VAu in P4/mmm by DFT-PBEsol => ΔE_f 0.03 eV per atom
CdClI in C2/m by r2SCAN+D3(BJ) => ΔE_f -1.16 eV per atom
MnTe2 in P-3m1 by DFT-r2SCAN (remark: doubtful: it includes the strain energy of another functional's geometry) => ΔE_f -0.41 eV per atom; vs expt.: MnTe2 (cubic, Pa-3): formation enthalpy = -123.4 kJ/mol (298 K)
PdCu2Si in P4/mmm by DFT-PBEsol => ΔE_f -0.26 eV per atom
SnTa2Te5Se in Cm by r2SCAN+rVV10 => ΔE_f -0.35 eV per atom
MnNiGa2 in P4/mmm by MACE-MPA-0 (machine-learned potential) (remark: doubtful: it relaxed to a cell whose proportions differ from the given one's by over 8%) => ΔE_f -0.26 eV per atom
Hf2ZnAl in Pmmm by DFT-r2SCAN => ΔE_f -0.28 eV per atom
HgWO4 in Cmcm by DFT-r2SCAN => ΔE_f -1.63 eV per atom; vs expt.: HgWO4 (C2/c): formation enthalpy = -937 kJ/mol (298 K)
Cs2PbTe2 in Ibam by PBEsol+D3(BJ) (remark: doubtful: it includes the strain energy of another functional's geometry) => ΔE_f -0.81 eV per atom
Li7Au2 in P-31m by BEEF-vdW => ΔE_f -0.26 eV per atom
VRu2Ga in P42/mmc by DFT-r2SCAN => ΔE_f -0.49 eV per atom
NaCa2GaO4 in I-42m by DFT-r2SCAN => ΔE_f -2.55 eV per atom
Zr2WAl2 in P4/mbm by DFT-r2SCAN => ΔE_f -0.26 eV per atom
Mn5Si2 in C2/m by PET-OMat-S (machine-learned potential) => ΔE_f -0.32 eV per atom
Ag3Ga2InSeS5 in P1 by DFT-r2SCAN => ΔE_f -0.60 eV per atom
Ba3Zn2Sn4 in C2/m by SevenNet-l3i5 (machine-learned potential) => ΔE_f -0.58 eV per atom